DFT results

ScNbTe2 [P-3m1, no. 164] was studied in PET-OMAD-S (machine-learned potential), where its enthalpy of formation equals -0.67 eV per atom.
Sr2HfNbO6 [Pmmm, no. 47] was studied in DFT (r2SCAN), where its enthalpy of formation equals -3.41 eV per atom.
Within DFT-PBE, beta-NaFeO2-type MgSiN2 (remark: doubtful: it includes the strain energy of another functional's geometry) is found to have an enthalpy of formation of -1.12 eV per atom.
Within DFT-PBE, Ho3Ni2P6 [I4/mmm] is found to have an enthalpy of formation of -0.84 eV per atom.
Within PBE+U, KNiN3O9 [P-6c2] is found to have an enthalpy of formation of -1.04 eV per atom.
Within DFT (LDA), Cu3Al [Pmmm, no. 47] (remark: doubtful: it includes the strain energy of another functional's geometry) is found to have an enthalpy of formation of -0.16 eV per atom. In the lab, Cu3Al (phase not stated) shows a formation enthalpy of -16.8 kcal/mol, or -0.182 eV/atom (298 K).
Within PBE+U, CdFe2Al2O7 [C2/c] is found to have an enthalpy of formation of -2.34 eV per atom.
PtWSe4 [P2/m, no. 10] was studied in r²SCAN+rVV10 (remark: doubtful: it includes the strain energy of another functional's geometry), where its enthalpy of formation equals -0.25 eV per atom.
Within optB88-vdW, Ga3AlP2Sb2 [P3m1, no. 156] (remark: doubtful: it includes the strain energy of another functional's geometry) is found to have an enthalpy of formation of -0.27 eV per atom.
SiC [P3m1] was studied in rev-vdW-DF2, where its enthalpy of formation equals 0.51 eV per atom. Experiment gives SiC (phase not stated) a formation enthalpy of -65.3 kJ/mol (298 K).
Within MACE-MPA-0 (machine-learned potential), ordered Ga0.8In0.2N [R-3m, no. 166] is found to have an enthalpy of formation of 0.06 eV per atom.
Within PET-OMat-S (machine-learned potential), TaInAs [C2] is found to have an enthalpy of formation of 0.06 eV per atom.
PtSiCSn [P3m1, no. 156] was studied in DFT-PBE, where its enthalpy of formation equals 0.12 eV per atom.
Fe3PtB4 [Pm, no. 6] was studied in DFT-PBEsol, where its enthalpy of formation equals -0.30 eV per atom.
Within PET-MAD-S 1.6+D3(BJ) (machine-learned potential), Cs2PbSnICl5 [Pmmm, no. 47] is found to have an enthalpy of formation of -1.66 eV per atom.
Within DFT-PBEsol, CaBe3O4 [P-62c] is found to have an enthalpy of formation of -2.82 eV per atom.
Y2FeAl3 [R-3m, no. 166] was studied in optB88-vdW (remark: doubtful: it includes the strain energy of another functional's geometry), where its enthalpy of formation equals -0.44 eV per atom.
LaScAl2O6 [P4/mmm, no. 123] was studied in DFT (LDA), where its enthalpy of formation equals -3.47 eV per atom.
Within DFT (r2SCAN), a 2D sheet of ordered InSe0.5S0.5 is found to have an enthalpy of formation of -0.69 eV per atom.
Within DFT-PBE, Sc2GaN3 [P-3m1, no. 164] is found to have an enthalpy of formation of -1.25 eV per atom.
WV3Se6Te2 [P3m1] was studied in DFT-PBE (remark: doubtful: it includes the strain energy of another functional's geometry), where its enthalpy of formation equals -0.55 eV per atom.
Within PET-OMAD-S (machine-learned potential), Pb2Zn3S4Se [R3m, no. 160] is found to have an enthalpy of formation of -0.55 eV per atom.
Within DFT-PBE, MgPr2Ni9 [R3m, no. 160] is found to have an enthalpy of formation of -0.28 eV per atom.
Within PBEsol+D3(BJ), Zn2SSe [P3m1] is found to have an enthalpy of formation of -0.73 eV per atom.
Within SevenNet-l3i5 (machine-learned potential), VRuSi [F-43m, no. 216] is found to have an enthalpy of formation of -0.48 eV per atom.
Within DFT-PBE, LiCu5 [P6/mmm, no. 191] is found to have an enthalpy of formation of 0.03 eV per atom.
Within DFT-PBEsol, Ti2Nb2VN5 [R3m, no. 160] (remark: doubtful: it includes the strain energy of another functional's geometry) is found to have an enthalpy of formation of -1.71 eV per atom.
Within PBE+U, LiMnCu2F7 [P-1, no. 2] is found to have an enthalpy of formation of -2.31 eV per atom.
Within DFT-PBE, Ag2TiWS6 [R3, no. 146] is found to have an enthalpy of formation of -0.43 eV per atom.
ordered AlAs0.5P0.5 [P3m1, no. 156] was studied in DFT-PBE, where its enthalpy of formation equals -0.55 eV per atom.
ordered Hf0.75Ti0.25O2 [P-43m, no. 215] was studied in DFT-PBE (remark: doubtful: it includes the strain energy of another functional's geometry), where its enthalpy of formation equals -3.42 eV per atom.
Within rSCAN, MgAl2O4 [I4/mmm, no. 139] (remark: doubtful: it includes the strain energy of another functional's geometry) is found to have an enthalpy of formation of -2.16 eV per atom. In experiments on MgAl2O4 (spinel, Fd-3m), the formation enthalpy is -3.417 eV/atom.